DFT results

| compound | space group | case | method | result |
|---|---|---|---|---|
| K3AuSeS | R3c | - | r2SCAN+D3(BJ)-ATM | calculated E<sub>gap</sub> 2.69 eV |
| Cs2SrCaH6 | Fm-3m | - | PET-MAD-S 1.6 (machine-learned potential) | Hill-averaged shear modulus G<sub>H</sub> 18.53 GPa; Young's modulus E in the Hill approximation 42.94 GPa; c<sub>11</sub> 52.51 GPa; c<sub>12</sub> 5.17 GPa; c<sub>44</sub> 15.72 GPa; Voigt-Reuss-Hill Poisson ratio ν<sub>VRH</sub> 0.158 |
| monoclinic GaScIn<sub>2</sub>N<sub>4</sub> | Cm, monoclinic | (100) biaxial strain, ε = -2% | DFT-r2SCAN | volume per atom 11.2 Å^3/atom |
| orthorhombic Ir<sub>2</sub>Ni | Immm, orthorhombic | - | r2SCAN+SOC | volume per atom 13.1 Å^3/atom |